Simulation summary

Task: estimate the r²SCAN+rVV10//rev-vdW-DF2 result for the formation of AlI* and acac* from Al(acac)I* on the Al/Ir-terminated (110) face of IrAl (acac: acetylacetonate) (remark: this method puts whole depositions too far uphill).
Answer: energy change of the surface reaction, each species adsorbed on its own 0.94 eV

Q: What does rev-vdW-DF2 on r²SCAN+rVV10 geometries give for the reaction La-O + HF → La-F + H-O of one molecule with one La-O bond in La2Si2O7 in the amorphous state (one typical site with d(La–O) = 2.51 Å, CN(attacked La) = 7 O, CN(leaving O) = 1 Si + 2 La, angles at O = 97° and 136° to this bond) (remark: the same calculation in r2SCAN+rVV10 missed its lab check on reaction energies; a learned potential made the glass; other bonds change too; the search is unsure in glasses with a metal; the molecule falls apart with no barrier)?
A: The overall reaction energy from the free gas molecule and guest-free glass to the product (negative if downhill) is -0.64 eV.

Q: What does optB88-vdW//rev-vdW-DF2 give for SiF4* dissociation to SiF3* + F* on the CoSi(100) surface exposing both Co and Si (remark: not checked against measurements)?
A: The energy change of the surface reaction, each species adsorbed on its own is -0.64 eV.

Q: What does RPBE//r²SCAN+rVV10 give for the reaction O-Mo(NtBu)2(NMe2)* → O-Mo(NtBu)(NMe2)(NH)* + Me2C=CH2 (alkene elimination; following O-H* + Mo(NtBu)2(NMe2)2 → O-Mo(NtBu)2(NMe2)* + HNMe2; the grafted Mo is bonded to one O of the surface) on α-cristobalite SiO2(101) with 4.9 single silanols per nm² (1.63 nm² cell) (remark: not checked against measurements)?
A: The net reaction energy to the desorbed, separated products is 1.71 eV, the reaction energy to the separated products at the best site found is 0.39 eV, the surface reaction energy excluding product desorption is 1.96 eV and the desorption energy of the gaseous product is -0.25 eV.